Computed values

[RPBE on rescaled r²SCAN geometries] tetragonal copper dialuminide (CuAl₂) [I4/mcm, #140], He bound to the Al vacancy (remark: not checked against measurements): log10 of the vacancy-to-host-atom ratio at which half of the helium is trapped at 100 °C = -18.1, log10 of the vacancy-to-host-atom ratio at which half of the helium is trapped at 400 °C = -10.3, log10 of the vacancy-to-host-atom ratio at which half of the helium is trapped at 800 °C = -6.7